First-principles data

rev-vdW-DF2 gives CF3C(O)2CC(CF3)O/Rh(100) a d_min(O–Rh), adsorbate O to surface Rh of 2.02 angstrom, a d_min(C–Rh), adsorbate C to surface Rh of 2.02 angstrom, a d_max(O-C) within the adsorbate of 1.49 angstrom, a longest C–C bond in the adsorbed species of 1.56 angstrom and a d_max(C-F) within the adsorbate of 1.36 angstrom.